hybrid DFT (HSE06) run on SrCaHg [Pnma] finished: largest local moment = 0.06 μB, μ_0M_s = 0.04 T